DFT results

With MACE-MPA-0 (machine-learned potential), we obtain for Sc₅Pd₄Al (P4/mmm) a lowest ω_opt(Γ) (< 0 if imaginary) of 51.08 1/cm. With SevenNet-l3i5 (machine-learned potential), we obtain for BeCdSe₂ (Pmc2₁) a lowest ω_opt(Γ) (< 0 if imaginary) of 39.79 1/cm. Calculations on CrCo₅Ga₄ (P4/mmm) with r2SCAN yield a lowest ω_opt(Γ) (< 0 if imaginary) of 83.50 1/cm. With PBEsol, we obtain for Hf₄GaAsN₂ (P6̄m2) a lowest ω_opt(Γ) (< 0 if imaginary) of 69.68 1/cm. Calculations on Nb₆Mn₇ (R3̄m) with PET-OMat-S (machine-learned potential) yield a lowest ω_opt(Γ) (< 0 if imaginary) of 73.03 1/cm. With PBEsol, we obtain for CaInAs (P4/nmm) a lowest ω_opt(Γ) (< 0 if imaginary) of 45.04 1/cm. With PBEsol, we obtain for Zr₂Ti₂VN₅ (I4mm) a lowest ω_opt(Γ) (< 0 if imaginary) of 115.0 1/cm. Calculations on Hf₂Co₃Al (P6₃/mmc) with r2SCAN yield a lowest ω_opt(Γ) (< 0 if imaginary) of 55.44 1/cm. Calculations on HfSbSe4 (C2/m) with optB88-vdW yield a lowest ω_opt(Γ) (< 0 if imaginary) of 29.75 1/cm. Calculations on CoAg3Al3 (R3m) with EAM (force field) yield a lowest ω_opt(Γ) (< 0 if imaginary) of 35.20 1/cm. Calculations on ordered Sr₀.₂Ca₀.₈S (C2/m) with PET-MAD-S 1.6 (machine-learned potential) yield a lowest ω_opt(Γ) (< 0 if imaginary) of 100.5 1/cm. Calculations on LaGaSbBi (C222₁) with PBEsol yield a lowest ω_opt(Γ) (< 0 if imaginary) of 29.90 1/cm. Calculations on In₂Ga₄Te₅Se (Cm) with rVV10 yield a lowest ω_opt(Γ) (< 0 if imaginary) of 34.89 1/cm. With PBEsol, we obtain for RaMg₂S₃ (Immm) a lowest ω_opt(Γ) (< 0 if imaginary) of 71.38 1/cm. With PBEsol, we obtain for BaInP (P4/nmm) a lowest ω_opt(Γ) (< 0 if imaginary) of 25.99 1/cm. Calculations on SrMg3Cu (P21/m) with MACE-MPA-0 (machine-learned potential) yield a lowest ω_opt(Γ) (< 0 if imaginary) of 42.90 1/cm. Calculations on La₄Ag₃Sn (I4/mmm) with PBEsol yield a lowest ω_opt(Γ) (< 0 if imaginary) of 34.34 1/cm. Calculations on LiNbFeSn (F4̄3m) with PBEsol yield a lowest ω_opt(Γ) (< 0 if imaginary) of 196.8 1/cm. With r2SCAN, we obtain for FeCo₆Ni₅ (Immm) a lowest ω_opt(Γ) (< 0 if imaginary) of 138.5 1/cm. Calculations on Y₃PtAu₂In₃ (P6̄2m) with MACE-MPA-0 (machine-learned potential) yield a lowest ω_opt(Γ) (< 0 if imaginary) of 60.41 1/cm. Calculations on Y₃NiSn₅ (P6̄2m) with PBEsol yield a lowest ω_opt(Γ) (< 0 if imaginary) of 47.67 1/cm. Calculations on MgPb₂S₂Se (P3̄m1) with PBEsol yield a lowest ω_opt(Γ) (< 0 if imaginary) of 50.60 1/cm. With PBEsol, we obtain for Co₂Pt₃Ni (P3̄m1) a lowest ω_opt(Γ) (< 0 if imaginary) of 69.96 1/cm. Calculations on MgCdZnS₃ (P6₃mc) with PET-OMAD-S (machine-learned potential) yield a lowest ω_opt(Γ) (< 0 if imaginary) of 26.34 1/cm.